GdAl4 in Imma, (103) surface / r2SCAN meta-GGA / work function: 4.11 eV
Ba7PbNb16O48 in Fmm2 / r2SCANh / net magnetic moment μ: 0.00 μB per atom
TbMgGa₃ in Cmcm, No. 63 / r2SCAN meta-GGA / ρ_calc: 6.35 g/cm³ / formation energy with respect to competing phases: 5 meV per atom / DOS(E_F): 0.37 per eV per atom
Bi₁₂CuIn₃O₂₈(11-1) surface in C2, No. 5 / r2SCAN meta-GGA / E_surf: 0.63 J/m2
Zr₃WN₆ in Cmc2₁, No. 36 / the study of doping limits (r2SCAN, against HSE06's band edges) / depth of the n-type pinning level below the bottom of the conduction band: -0.16 eV / lowest Fermi level attainable by p-type doping, referenced to the VBM: 1.14 eV
AcPdSi(20-23) surface in P6₃/mmc, No. 194 / r2SCAN meta-GGA / E_surf: 1.09 J/m2
sodium yttrium double molybdate in I-4, No. 82 / the study of doping limits (r2SCAN, against HSE06's band edges) / depth of the n-type pinning level below the bottom of the conduction band: 0.47 eV / lowest Fermi level attainable by p-type doping, referenced to the VBM: 2.29 eV
NaMg₃₂Pt₁₆Sn₁₅ in Fmm2, No. 42 / DFT (PBEsol) / net magnetic moment μ: 0.00 μB per atom